Ti4CrGa3 [I4/mmm], (100) surface, 8.5 Å film
functional: r2SCAN meta-GGA
nearest-neighbor distance averaged over all atoms: 2.600 Å
film thickness measured between the outermost atomic centers: 6.894 Å
smallest interatomic separation: 2.436 Å

HfTiCr4 [F-43m, no. 216], neutral antisite Cr on the Ti sublattice (CrTi), supercell of 24 atoms
functional: r2SCAN meta-GGA
average outward movement of the atoms coordinating the defect site: -0.014 Å
greatest distance moved by any host atom: 0.016 Å